Crystal, Symmetry, Case, Functional, Result, experiment
beta-Si₃N₄, -, under biaxial strain of +3% in the (11-20) plane, LDA, mean electron effective mass 0.49 electron masses, "Si3N4 (amorphous): electron mass = 0.5 m_e (film, approximate value)"
brookite TiO2, Pbca, -, HSE06, calculated smallest direct gap 3.791 eV, "band gap = 3.2 eV (brookite, direct)"